{"compound": "bare Pd(111)", "system": "Ga atom (in CH3Ga; bonded to C, and to 3 Pd of the surface) of reacted GaMe3 (split into CH3Ga (on Pd) and 2 × CH3 (on Pd)), coverage 0.95 per nm²", "method": "r2SCAN+rVV10", "remark": "other products may be lower", "bond length Ga-C [Å]": 1.95, "shortest bond length Ga-Pd (to the surface) [Å]": 2.40, "longest bond length Ga-Pd (to the surface) [Å]": 2.44, "height above the adsorbate-free surface's top heavy atom [Å]": 1.8}